{"formula": "LiBa2CuSb2", "sg": "P-6m2, No. 187", "xc": "DFT (PBEsol)", "Hill shear modulus [GPa]": 28.74, "VRH Young's modulus [GPa]": 69.94, "C11 [GPa]": 87.83, "C12 [GPa]": 21.96, "C13 [GPa]": 24.61}
{"formula": "Pb4HgSe3Te2", "sg": "R3m", "xc": "GFN1-xTB (tight binding)", "Hill shear modulus [GPa]": 40.08, "VRH Young's modulus [GPa]": 104.5, "C11 [GPa]": 133.0, "C12 [GPa]": 49.05, "C13 [GPa]": 78.12, "C33 [GPa]": 123.1}
{"formula": "TiNiGe", "sg": "Pnma, No. 62", "xc": "DFT (PBEsol)", "Hill shear modulus [GPa]": 91.06, "VRH Young's modulus [GPa]": 232.6, "VRH Poisson's ratio": 0.277, "longitudinal sound velocity v_l (polycrystalline) [km s⁻¹]": 6.340, "polycrystalline transverse sound velocity [km s⁻¹]": 3.522, "Debye temperature from elastic constants [K]": 490.3}
{"formula": "BeZnGe2N4", "sg": "I-4, No. 82", "xc": "PET-OMat-S (machine-learned potential)", "Hill shear modulus [GPa]": 114.6, "VRH Young's modulus [GPa]": 281.5, "C11 [GPa]": 270.6, "C12 [GPa]": 116.5, "C13 [GPa]": 126.2, "C33 [GPa]": 276.6}